DFT results

Calculations on Al1 Ba1 Pt2 (#62) with r²SCAN yield a formation energy from the elements of -0.86 eV per atom.
Calculations on the (001) Ba1 Mg11 surface (#141) with r²SCAN yield a surface energy γ of 0.77 J/m².
Calculations on Sr16Pd19Zn12B (P-6m2) (no spin) with r²SCAN yield an atomic volume of 23.6 Å³/atom.
With r2SCAN+rVV10, we obtain for F10 Rb4 Zn3 (#139) a magnetization M of 0.00 μB/atom.